Simulation summary

| crystal | symmetry | method | remark | highest phonon wavenumber at q = 0 (without LO–TO splitting) [cm^-1] |
|---|---|---|---|---|
| barium gold arsenide (Ba₂AuAs) | Fm-3m, No. 225 | optB88-vdW | without LO-TO splitting | 105 |
| cadmium lead phosphide (CdPbP₂) | I-42d, No. 122 | DFT-LDA | without LO-TO splitting | 321 |